SevenNet-l3i5 (machine-learned potential) run on Mg4Bi2AsPO12 [Amm2] (remark: doubtful: the cell and its end members may not have kept one structure) finished: ΔE_mix vs. Cmcm Mg₂BiPO₆ and Cmcm Mg₂BiAsO₆ = 2.772 meV/atom